Calculated properties

We ran DFT-r2SCAN on MoSi$_2$(001)/Si(110) interface with S substituted for Si (0.8×10¹⁴ per cm²) (remark: an idealized interface; this method failed its lab check) and found that its n-SBH shift relative to the undoped interface is -0.04 eV.
We ran DFT-r2SCAN on Pd substituting for Co at the CoSi$_2$(001)/Si$_{0.5}$Ge$_{0.5}$(001) interface (1.62×10¹⁴ per cm²) (remark: an idealized interface; this method failed its lab check) and found that its n-SBH shift relative to the undoped interface is -0.13 eV.
When B substituting for Si at the C54-TiSi$_2$(111)/Si(001) interface (1.12×10¹⁴ per cm²) is calculated with DFT-r2SCAN (remark: another sort of site lies lower; a lone dopant may differ; an idealized interface; this method failed its lab check), the n-SBH shift relative to the undoped interface is 0.08 eV.
We ran DFT-r2SCAN on Ni occupying the Ti site at the junction of C49 TiSi$_2$(021) with Si(110) (0.6×10¹⁴ per cm²) (remark: another sort of site lies lower; a nearly equal site gives another shift; an idealized interface; this method failed its lab check) and found that its n-SBH shift relative to the undoped interface is 0.10 eV.
We ran DFT-HSE06 on P on the shared Ge/Si sublattice at the interface of C49-TiSi$_2$(010) with Si$_{0.5}$Ge$_{0.5}$(001) (1.62×10¹⁴ per cm²) (remark: an idealized interface; the same calculation in r2SCAN failed its lab check) and found that its n-SBH shift relative to the undoped interface is 0.09 eV.
When Y occupying the Ti site at the junction of C49 TiSi$_2$(021) with Si(110) (0.6×10¹⁴ per cm²) is calculated with DFT-r2SCAN (remark: an idealized interface; this method failed its lab check), the n-SBH shift relative to the undoped interface is -0.01 eV.
We ran DFT-HSE06 on C in place of Si at the interface of CoSi2(001) on Si(001), sevenfold (1.69×10¹⁴ per cm²) (remark: another sort of site lies lower; an idealized interface; the same calculation in r2SCAN failed its lab check) and found that its n-SBH shift relative to the undoped interface is 0.04 eV.
We ran DFT-HSE06 on TiGe$_2$(010)/Ge(001) interface with B substituted for Ge (1.24×10¹⁴ per cm²) (remark: another sort of site lies lower; an idealized interface; the same calculation in r2SCAN failed its lab check) and found that its n-SBH shift relative to the undoped interface is -0.02 eV.
When Pt in place of Ti at the interface of C54-TiSi2(010) on Si(001) (0.67×10¹⁴ per cm²) is calculated with DFT-r2SCAN (remark: another sort of site lies lower; an idealized interface; this method failed its lab check), the n-SBH shift relative to the undoped interface is 0.02 eV.
We ran DFT-r2SCAN on Ti$_5$Si$_3$(0001)/Si(111) interface with S substituted for Si (1.95×10¹⁴ per cm²) (remark: another sort of site lies lower; a lone dopant may differ; an idealized interface; this method failed its lab check) and found that its n-SBH shift relative to the undoped interface is -0.04 eV.
When As in place of Si at the interface of Mo(110) on 4H-SiC(0001) (1.22×10¹⁴ per cm²) is calculated with DFT-HSE06 (remark: a lone dopant may differ; an idealized interface; the same calculation in r2SCAN failed its lab check on Si and Ge), the n-SBH shift relative to the undoped interface is -0.07 eV.
When Ti$_5$Si$_3$(0001)/Si(111) interface with Bi substituted for Si (0.65×10¹⁴ per cm²) is calculated with DFT-r2SCAN (remark: a nearly equal site gives another shift; an idealized interface; this method failed its lab check), the n-SBH shift relative to the undoped interface is -0.07 eV.